DFT results

trigonal strontium metatantalate (SrTa<sub>2</sub>O<sub>6</sub>) (P-31m, trigonal) by optB86b-vdW -> ΔE<sub>f</sub> -3.21 eV atom⁻¹
cubic SnBa<sub>3</sub>Te<sub>4</sub> (Pm-3m, cubic) by LDA (remark: doubtful) -> average high-frequency dielectric constant 10.26, long-wavelength refractive index n<sub>∞</sub> averaged over polarisation directions 3.204
tetragonal AlIn<sub>4</sub>CuS<sub>8</sub> (P-42m, tetragonal) by PBEsol+D3(BJ) -> calculated energy band gap 0.55 eV
trigonal Al<sub>2</sub>GaSc<sub>3</sub>N<sub>6</sub> (P-3m1, trigonal) by vdW-DF2 -> orientationally averaged effective hole mass (harmonic average) 0.701 m_e
trigonal In<sub>2</sub>Cu<sub>3</sub>Ni (P-3m1, trigonal) by LDA -> calculated energy band gap 0.00 eV
orthorhombic Sn<sub>2</sub>AlZn<sub>3</sub>Y<sub>3</sub>La<sub>3</sub> (Imm2, orthorhombic) by MACE-MPA-0 (machine-learned potential) (remark: without LO-TO splitting) -> highest optical phonon frequency at Γ 203 cm-1
AgPtCu (P4/nmm) by HSE06 -> N(E) within ~0.2 eV of E<sub>F</sub> 0.262 states/eV per atom, Voigt–Reuss–Hill shear modulus 37.10 GPa, Young's modulus (Voigt–Reuss–Hill average) 102.6 GPa, C11 210.5 GPa, C12 85.99 GPa, C13 142.7 GPa
monoclinic Ga<sub>2</sub>CuLiSe<sub>2</sub>S<sub>2</sub> (C2, monoclinic), -2.4% (010) biaxial strain by TASK -> calculated minimum direct band gap 2.300 eV
rhombohedral Au<sub>2</sub>InSb (R-3m, rhombohedral) by PET-OMAD-S (machine-learned potential) -> bulk modulus K 81 GPa
ScZn2NiB (P4/mmm) by PBEsol -> wavenumber of the lowest-lying optical phonon at the Brillouin zone centre (negative if imaginary) -151.9 cm-1
cubic Ga<sub>3</sub>AlRu<sub>4</sub> (Im-3m, cubic) by PBEsol -> ΔE<sub>f</sub> -0.39 eV atom⁻¹
AlBiO3 (C2/m), +2% biaxial strain in the (001) plane, other dimensions held by GW (G₀W₀@r2SCAN) -> calculated minimum direct band gap 4.791 eV